Calculated properties

SevenNet-l3i5 (machine-learned potential) predicts that BaCuPO4 (I-4, #82) (remark: without LO-TO splitting) has a top zone-centre optical mode of 952 1/cm.

MACE-MPA-0 (machine-learned potential) gives NbTaCu2Al4 (C2, #5) (remark: without LO-TO splitting) a top zone-centre optical mode of 363 1/cm.

SevenNet-0 (machine-learned potential) gives Mg2FePtO6 (R-3, #148) (remark: without LO-TO splitting) a top zone-centre optical mode of 596 1/cm.

PET-MAD-S 1.6 (machine-learned potential) gives Na5H4F (R-3m, #166) (remark: without LO-TO splitting) a top zone-centre optical mode of 913 1/cm.

DFT (r2SCAN) predicts that Cs4CdZnSn2 (C2/m) (remark: without LO-TO splitting) has a top zone-centre optical mode of 221 1/cm.

MACE-MPA-0 (machine-learned potential) gives TaCu3Al (Cmcm, #63) (remark: doubtful: it relaxed to a cell whose proportions differ from the given one's by over 8%; without LO-TO splitting) a top zone-centre optical mode of 285 1/cm.

SevenNet-0 (machine-learned potential) predicts that K5CuO2Te (P4/mmm, #123) (remark: without LO-TO splitting) has a top zone-centre optical mode of 635 1/cm.

DFT-PBEsol gives VIr4Co3 (I4/mmm, #139) (remark: without LO-TO splitting) a top zone-centre optical mode of 297 1/cm.

rVV10 predicts that SnHfSSe3 (Pm) (remark: without LO-TO splitting) has a top zone-centre optical mode of 301 1/cm.

DFT-PBEsol predicts that sodium monouranate (Pbam, #55) (+4.5% shear strain between [010] and [100]) (remark: without LO-TO splitting) has a top zone-centre optical mode of 749 1/cm.

DFT (LDA) gives Pb2ZnS3 (Immm) (remark: without LO-TO splitting) a top zone-centre optical mode of 253 1/cm.

DFT-PBEsol gives lithium tantalate (P4/mbm, #127) (remark: without LO-TO splitting) a top zone-centre optical mode of 898 1/cm.

DFT-PBEsol predicts that PdAgSn6 (R-3, #148) (remark: without LO-TO splitting) has a top zone-centre optical mode of 186 1/cm.

PET-MAD-S 1.6 (machine-learned potential) gives InAl3P3Sb (Pmm2, #25) (remark: without LO-TO splitting) a top zone-centre optical mode of 424 1/cm.

PET-OMat-S+D3(BJ) (machine-learned potential) predicts that C6H8N2O2 (P21/c, #14) (remark: doubtful: it relaxed to a cell whose proportions differ from the given one's by over 8%; without LO-TO splitting) has a top zone-centre optical mode of 3146 1/cm.

DFT (r2SCAN) predicts that Ti2HfIr2CoAl2 (P-4m2) (remark: without LO-TO splitting) has a top zone-centre optical mode of 366 1/cm.